PBEsol gives NaBrF2 in #194 (at 12 GPa) (remark: doubtful) a mean high-frequency relative permittivity of 2.779 and a n_avg (long-wavelength limit, mean over directions) of 1.667.